We ran ωB97M-V//r2SCAN+rVV10 on tricarbonyl(cycloheptatriene)molybdenum adsorbed on a full inhibitor layer of ethanol (bound by EtOH + OH* → C2H5O* + H2O; 5.4 per nm²) on non-crystalline Al2O3 with 7.2 surface OH groups per square nanometer (surface cell area 1.11 nm²) (remark: not checked against measurements; one patch of a glass that a learned potential made; the slab has a lower form) and found that its E_ads of the molecule (negative = bound) is -0.77 eV.

When HfCl4 adsorbed on a full inhibitor layer of 2,2,6,6-tetramethyl-3,5-heptanedione (enol) (bound by Hthd + NH2* → C11H19O2* + NH3; 1.7 per nm²) on a-Si3N4 with 4.3 NH2/nm² and 4.3 NH/nm² (surface cell area 1.16 nm²) is calculated with r2SCAN+rVV10 (remark: not checked against measurements; one patch of a glass that a learned potential made; the slab has a lower form), the E_ads of the molecule (negative = bound) is -0.42 eV.

When tetrakis(dimethylamido)hafnium adsorbed on a full inhibitor layer of aniline (bound by aniline → C6H6N* + ½ H2; 2.0 per nm²), less one molecule per cell, on clean W(110) (surface cell area 1.48 nm²) is calculated with optB88-vdW//r2SCAN+rVV10 (remark: not checked against measurements), the E_ads of the molecule (negative = bound) is -2.17 eV.

We ran r2SCAN+rVV10 on HfCl4 adsorbed on a full inhibitor layer of butanethiol (bound by BuSH → C4H9S* + H*; 4.4 per nm²) on bare NiSi(010), in the setting Pnma, whose b is the shortest axis (1.13 nm² cell) (remark: not checked against measurements; the slab has a lower form) and found that its E_ads of the molecule (negative = bound) is -0.62 eV.